DFT results

Compound; Case; Method; d(H–I) of the forming bond [Å]; Mayer bond index for the forming H-I bond
NbI5 + SiHCl3 → Nb(SiCl3)I4 + HI silylation transition state in the gas phase; singlet PES; ωB97X-D3(BJ); 1.71; 0.63
the transition state of the gas-phase protolysis MoI4 + CH3CH(CH3)OH → Mo(CH3CH(CH3)O)I3 + HI; triplet path; ωB97X-D3(BJ); 1.73; 0.74